DFT results

Task: estimate the r2SCAN result for Bi at the Σ9 (114)[1-10] symmetric tilt grain boundary in bcc Mo (substituting for Mo 2.1 Å from the boundary plane, one solute atom per 0.84 nm²) (remark: this method missed its lab check).
Answer: energy of the segregated solute minus that of the solute on a substitutional site in bulk Mo -1.15 eV